ScTe4 (space group P4/mcc, #124) was studied in WC, where its formation energy equals -0.59 eV/atom. CdAl2SnO6 (space group P-3m1, #164) was studied in rev-vdW-DF2, where its formation energy equals -2.20 eV/atom.